DFT results

HSE06 ΔSCF on r2SCAN+rVV10 geometries gives a surface Y atom (bonded to 5 O, and to O of the adsorbate; 1.4 Å below the adsorbate-free surface's top heavy atom) beside reacted acetylacetone (enol) (split into C5H7O2 (on Y) and H (on O)) on fluorinated bixbyite Y$_{2}$O$_{3}$(111) slab with 3.1 bridge-site F atoms per nm² of surface (θ = 0.52 nm⁻²) (remark: its lab check passed, but had no case like this; other products may be lower; less sure for a transition metal in a compound) an Y 3d5/2 CLS relative to the substrate component of 0.47 eV.